Calculated properties

Within HSE, Bi2W3O12 in Pca21 is found to have a computed energy band gap of 3.48 eV. BeAl2O4 (beryllium aluminate) in Fd-3m was studied in r²SCAN, where its density ρ equals 3.71 g/cm^3, its decomposition energy ΔE_d (compound minus competing phases) equals 50 meV/atom and its cohesive energy of the solid equals 6.37 eV/atom. As measured, BeAl2O4 (olivine, Pnma) has a density of 3.72 g/cm³ (298 K, X-ray). The (10-1) surface of Mg16Sb8N23F in P1 was studied in r²SCAN, where its surface energy per unit area equals 1.42 J m⁻². Cd2Sn2Sb3P in C2 was studied in r²SCAN+rVV10, where its shear modulus G equals 22 GPa and its Young's modulus equals 58 GPa.